Computed values

| Compound | Symmetry | System | Method | Result | observed |
|---|---|---|---|---|---|
| Sr$_2$GeS$_4$ | P2$_1$/m | - | DFT-r2SCAN | calculated density 3.52 g/cm³; decomposition energy (negative if stable) -43 meV atom⁻¹; cohesive energy 4.39 eV atom⁻¹ | density = 3.51 g/cm³ (monoclinic) |
| cesium silver iron telluride (CsAgFe$_2$Te$_4$) | P2 | - | r2SCAN+rVV10 | computed E$_g$^dir 0.69 eV | - |
| lithium vanadium oxyphosphate (LiVO(PO$_4$)) | P$\bar{1}$ | - | r2SCAN+U | cell volume per atom 10.6 A^3/atom | - |
| Na-Ba-Sn compound Na$_2$BaSn | Fm$\bar{3}$m | - | DFT-r2SCAN | net magnetization 0.00 μB per atom | - |
| sodium gadolinium oxide (Na$_3$GdO$_3$) | Pm$\bar{3}$m | - | DFT-HSE06 | net magnetization 1.00 μB per atom | - |
| tantalum dioxychloride (TaO$_2$Cl) | Cmcm | - | r2SCAN+rVV10 | computed energy gap 2.78 eV | - |
| LuBi$_2$O$_4$Cl | P4/mmm | - | r2SCAN+rVV10 | computed E$_g$^dir 2.01 eV | - |
| NaFeO2 | Pna21 | transition: Néel | r2SCAN linear response, Monte Carlo | AFM transition temperature T_N from linear-response J$_{ij}$ 921 K | Néel temperature = 723 K (β, weak ferromagnetism sets in at same temperature) |